Computed values

At the PBEsol level, F6FeNb (Fm-3m, no. 225) (AFM, alternating (001) planes) shows an average DOS within approximately ±0.4 eV of the Fermi level of 0.607 states/eV per atom, a highest spin moment of any atom of 3.468 μ_B and a relative energy vs. the run started from ferromagnetic order of 94.76 meV per Fe atom.
At the LDA level, PbSb2O6 (P-31m) (-3% biaxial strain in the (0001) plane) shows an average electron effective mass of 0.36 mₑ.
At the mBEEF level, In4SeS (Amm2) (+1.5% biaxial strain in the (001) plane) shows an average DOS within approximately ±0.2 eV of the Fermi level of 0.216 states/eV per atom.
At the PBEsol level, C2GeSi5 (Pm, no. 6) shows a lattice parameter a of 4.958 Å, a unit-cell edge length b of 3.166 Å, a lattice constant c of 7.491 Å, a density ρ of 3.348 g cm⁻³, an average distance from each atom to its closest neighbor of 1.957 Å and a conventional-cell β of 90.08 degrees.
At the HSE06 level, Au4Bi3Ga3 (P3m1, no. 156) shows a calculated energy gap of 0.00 eV.
According to r2SCAN+rVV10, GeO8Si2Sn (P3, no. 143) (remark: doubtful: it includes the strain energy of another functional's geometry) has a ΔEf of -2.31 eV atom⁻¹.
At the r2SCAN level, AsCa2LaO6 (P21/c, no. 14) shows a ΔEf of -2.79 eV atom⁻¹.
According to HSE06, Ge2RuV5 (P-4m2, no. 115) has an average DOS within approximately ±0.2 eV of the Fermi level of 0.384 states/eV per atom.
At the mBJ level, AgHSeZn (R-3m, no. 166) shows a calculated Eg (direct) of 2.763 eV.
At the HSE06 level, Y2Cu2S (P-6m2) shows an average volume per atom of 20.6 Å^3/atom.
According to PET-OMAD-S (machine-learned potential), Ba2PbS3 (P-3m1, no. 164) has a ΔEf of -1.58 eV atom⁻¹.
At the HSE06 level, Co3IrN (Pm-3m, no. 221) shows an average DOS within approximately ±0.2 eV of the Fermi level of 0.252 states/eV per atom, a spin polarization near the Fermi level of -69.99 % and a highest spin moment of any atom of 1.961 μ_B.